Calculated properties

DFT (r2SCAN) gives an O atom (bonded to 2 In, 1 Ga and 1 Zn; 3.76 Å from the defect) at interstitial H (charge -1; as a hydroxyl; nearest metals Zn at 2.3 Å, Ga at 2.3 Å, In at 2.5 Å, Ga at 2.8 Å and In at 2.8 Å) in a-InGaZnO4 model prepared by cooling at 3 K/ps (remark: such values missed their lab check; a learned potential made the glass; it may ionize in a larger cell; metals trap two of the electrons, and in HSE06 such forms are almost never as stable as charge +1) a quadrupole coupling C_Q of ¹⁷O of 1.73 MHz and a field-gradient asymmetry η of 0.66.